Computed values

TaFe4Au [F-43m], neutral gold vacancy (V_Au), 24-atom supercell / PBEsol / density of states within about 0.4 eV of the Fermi energy 0.876 states/eV per atom / spin polarization P close to the Fermi level -10.74 % / cell spin magnetic moment 23.65 μB / maximum spin magnetic moment on a single atom 1.746 μB
MgLaAgIn [F-43m] / r2SCAN / density of states within about 0.4 eV of the Fermi energy 0.394 states/eV per atom
W4MoS6Te4 [Cm], two-dimensional crystal, 2-layer / r²SCAN+D3(BJ)-ATM / hole conductivity effective mass (directional harmonic mean) 2.398 m_e
GeSiC [Cm] / r2SCAN / cell length a 11.36 angstrom / cell length b 3.365 angstrom / unit-cell edge length c 4.927 angstrom / density ρ 4.394 g cm⁻³ / avg. NN distance r_NN 1.853 angstrom / ∠(a, c) of the conventional cell 115.2 °
LaAlGe2(001) surface [Cmcm], 9.4 Å thick layer / HSE06 / calculated energy gap 0.00 eV
wurtzite GaAs [P63mc], substitutional tellurium impurity at the gallium site (Te_Ga), on 1 of 18 sublattice sites / r2SCAN (remark: doubtful) / substitutional energy 3.48 eV
SrAg2GeS4 [I222] / PBEsol / bulk modulus 51 GPa
LiLuF4(001) surface [I41/a], 10.5 Å thick layer / HSE06 / γ_surf 0.67 J/m^2
Ta3W2 [I4/mmm], substitutional rhenium impurity at the tungsten site (Re_W), on 1 of 10 sublattice sites / PET-MAD-S 1.6 (machine-learned potential) / substitutional energy -0.75 eV
YSc2ZrSb2 [I4mm], neutral yttrium vacancy (V_Y), relative to the pure elements, supercell of 30 atoms / TM (remark: doubtful: it includes the strain energy of another functional's geometry) / formation energy 3.28 eV
Pb7Se4Te3 [Immm], neutral hydrogen interstitial (H_i), 28-atom supercell / r2SCAN / maximum change in position of a host atom 0.424 angstrom
Zr3Ti3GaSb2 [P-62m] / PBEsol / bulk modulus 127 GPa
YNiAu [P21/c], substitutional silver impurity at the gold site (Ag_Au), on 1 of 8 sublattice sites / PBEsol / density of states within about 0.4 eV of the Fermi energy 0.654 states/eV per atom
FePt2Ga [I4/mmm], (100) surface, 5.8 Å film / HSE06 (remark: doubtful: the cells may be in different spin or electronic states, so their differences needn't come from the stated change) / electron work function 4.51 eV
Mg3Nb6O11 [P-3m1], substitutional bromine impurity at the oxygen site (Br_O) (next to 1 Mg and 3 Nb), on 1 of 22 sublattice sites / r2SCAN / cell length a 6.101 angstrom / unit-cell edge length c 7.543 angstrom / mean dopant-site bond length (CN = 4) 2.704 angstrom / change in cell volume per atom 2.787 %
Ge8S3Te5 [Pm], neutral hydrogen interstitial (H_i), relative to the pure elements, supercell of 32 atoms / r2SCAN (remark: doubtful: it includes the strain energy of another functional's geometry) / formation energy 1.32 eV
IrPt4Pd3 [C2/m], substitutional gold impurity at the palladium site (Au_Pd) (next to 4 Pd and 8 Pt), on 1 of 12 sublattice sites / PBEsol / density of states within about 0.4 eV of the Fermi energy 1.424 states/eV per atom
HfNb2CN2 [I4mm], (110) surface, 4.4 Å film / PET-OMat-S (machine-learned potential) / γ_surf 1.20 J/m^2
Pb4SnSe2Te3(100) surface [I4mm], 4.4 Å thick layer / HSEsol / calculated lowest direct band-gap energy E_dir 1.796 eV
Ti2ZnAl [P4/mmm], neutral Ti-on-Zn antisite, 32-atom cell, from the pure elements / MACE-MPA-0 (machine-learned potential) / formation energy 0.81 eV
CoPtSe4, substitutional gallium impurity at the cobalt site (Ga_Co) in a sheet, on 1 of 6 sublattice sites / HSE06 / electron work function 6.09 eV
LuScMn4C4 [F222] / LDA / calculated energy gap 0.00 eV
orthorhombic PdS2 [Pbca] / r²SCAN+rVV10 / E_form -0.42 eV atom⁻¹; vs expt.: formation enthalpy -18.7 kcal/mol (298 K)
Sn2S3Te, neutral tellurium vacancy (V_Te) in a sheet, relative to the pure elements, supercell of 36 atoms / TM (remark: doubtful: it includes the strain energy of another functional's geometry) / formation energy 1.53 eV
Mg2NiCu3 [R-3m], neutral magnesium vacancy (V_Mg), 24-atom supercell / vdW-DF-cx / density of states within about 0.4 eV of the Fermi energy 0.425 states/eV per atom
AgSnMnTe3(001) surface [P21/m], 9.3 Å thick layer / HSE06 / calculated energy gap 0.00 eV
Sc3ZnAl3Ge2 [P-62m] / PBEsol / lowest ω_opt(Γ) (< 0 if imaginary) 127.1 cm^-1
ErPd2Sn, film with its surfaces parallel to the (110) planes, slab thickness of about 9 Å / PBEsol / maximum spin magnetic moment on a single atom 2.553 μB
HfSSe [Cm], two-dimensional crystal, 2-layer / vdW-DF3-opt2 / cleavage energy E_cl 0.34 J/m^2
MgLaNO [Pca21] / r2SCAN / hole conductivity effective mass (directional harmonic mean) 0.877 m_e
Ba3Sr3BiSb2Cl3 [Cm] / PBEsol / hole conductivity effective mass (directional harmonic mean) 0.464 m_e / Voigt–Reuss–Hill shear modulus 10.37 GPa / Hill-averaged Young's modulus 26.92 GPa / maximum zone-centre phonon frequency ω_max of the modelled cell 133.3 cm^-1 / E_mix (ref. BaSrSbCl and BaSrBiCl, both R3m) 0.066 meV per atom / Poisson's ratio ν_H in the Hill approximation 0.297
ZrPdSi [Pnma], substitutional copper impurity at the palladium site (Cu_Pd), with 25% copper / r2SCAN / cell length a 6.605 angstrom / cell length b 3.903 angstrom / unit-cell edge length c 7.550 angstrom / mean dopant-site bond length (CN = 12) 2.816 angstrom / change in cell volume per atom -1.184 %